DFT-LDA predicts that tetragonal PbSn₃Se₂Te₂ (I4/mmm) (under biaxial strain of +3% in the (001) plane, other dimensions fixed) (remark: doubtful: the k-mesh, or the interpolation on it, may be too coarse) has a mean nearest-neighbour distance of 3.042 Å and a minimum first-shell distance around Se of 3.050 Å.
DFT (PBEsol) predicts that monoclinic GeSi₁₁ (Cm) (remark: doubtful: the gap is so narrow that the bands may be inverted) has an electron effective mass of 0.27 m₀.
WC predicts that trigonal Co-Ni-Cu compound Co₂NiCu₂ (P3m1) (remark: doubtful) has a magnetic moment per atom of 0.22 Bohr magnetons per atom.
WC predicts that trigonal Co-Ag-Cu compound CoAg₂Cu₅ (P3m1) (-0.75% axial strain in the [11̄00] direction) has an average DOS within approximately ±0.2 eV of the Fermi level of 0.486 states/eV per atom, a spin polarization near the Fermi level of -38.06 %, a largest on-site spin moment of 1.667 μ_B, a ΔE vs. the undeformed cell of 0.325 meV/atom and a σ (uniaxial, tension positive) of -1.185 GPa.